Calculations on MgNiO3 (space group R-3) with r²SCAN yield an incompressibility of 187 GPa.
With r²SCAN, we obtain for FeNi7N (space group P1) an incompressibility of 211 GPa.
With r²SCAN, we obtain for TaNbO5 (space group P2_1/m) an incompressibility of 186 GPa.
Calculations on Mn3FeCo4Sb2 (space group I4/mmm) with r²SCAN yield an incompressibility of 110 GPa.
Calculations on Ca7Mn8SbTe8O48 (space group P1) with r²SCAN+U yield an incompressibility of 115 GPa.
Calculations on Ag25Bi3O18 (space group P-3) with r²SCAN yield an incompressibility of 87 GPa.
With r²SCAN, we obtain for ThCr4C4 (space group I4/m) an incompressibility of 183 GPa.
Calculations on Zr4TiC2N3 (space group C2/m) with r²SCAN yield an incompressibility of 251 GPa.
With r²SCAN, we obtain for Ti4PdZnGa10 (space group P4/mmm) an incompressibility of 119 GPa.
Calculations on LaTiSbO6 (space group P2/m) with r²SCAN yield an incompressibility of 140 GPa.
Calculations on KTh2Ga2Ge2N2 (space group R-3m) with r²SCAN+rVV10 yield an incompressibility of 65 GPa.
With r²SCAN+U, we obtain for Tm2Ni2O7 (space group Fd-3m) an incompressibility of 220 GPa.